Calculated properties

Formula	Space group	Case	Functional	Remark	Result
BiTeF	P63mc	-	r²SCAN+D3(BJ)	-	ρ 7.328 g/cm^3; mean distance to the closest neighbouring atom 2.693 Å; a 4.160 Å; c-axis lattice parameter 10.75 Å; average nearest-neighbor distance at the 3-coordinate Te site 2.995 Å
C2H6Cl2STe	P2_1	-	rVV10	-	electron effective mass m* 2.38 m_0
mercuric cyanamide (HgCN2)	P2_1/c	-0.5% biaxial strain in the (001) plane	rev-vdW-DF2	-	E_onset (α = 10 μm⁻¹) 2.865 eV; power reflection coefficient at 589 nm 19.76 %; index of refraction at 589 nm 2.601; extinction coefficient k at 589 nm 0.024; index of refraction at 193 nm 2.102; extinction coefficient k at 193 nm 1.275
eriochalcite (H4CuO2Cl2)	-	at 7.5 GPa	r²SCAN+D3(BJ)	doubtful	hole effective mass (harmonic mean over directions) 2.734 m_0
C23H12F3NO6S4	P-1	-	r²SCAN+D3(BJ)	-	electron effective mass m* 4.85 m_0
NaAgBaCrV2O8	P3m1	-	r²SCAN	-	net spin moment 0.3 Bohr magnetons per atom
Ba2PtCuSb2	P-6m2	-3% biaxial strain in the (0001) plane	GGA-PBEsol	-	D(E) averaged from about 0.2 eV below to about 0.2 eV above EF 0.334 states/eV per atom; E_strain 28.50 meV atom⁻¹; average in-plane normal stress (+ tensile, − compressive) -5.545 GPa
LuScNi2Ga4	Amm2	-	GGA-PBEsol	-	calculated Eg 0.0 eV
perfluoromethane (CF4)	Cmc2_1	-	r²SCANh	-	calculated min. direct gap 11.42 eV
MnPt15	Pm-3m	-	r²SCAN	-	D(E) averaged from about 0.4 eV below to about 0.4 eV above EF 0.900 states/eV per atom; spin polarization P close to the Fermi level 4.11 %; maximum local spin moment 4.054 Bohr magnetons
Fe5Pt3	I-4m2	at 6 GPa	GGA-PBEsol	-	volumetric change -2.959 %
LiNaPb2Cl6	R3	-	SevenNet-l3i5 (machine-learned potential)	-	modulus of rigidity (Hill average) 7.57 GPa; VRH-averaged elastic modulus E 19.99 GPa; elastic modulus C11 30.16 GPa; elastic modulus C12 17.31 GPa; elastic modulus C13 12.56 GPa; elastic modulus C33 24.69 GPa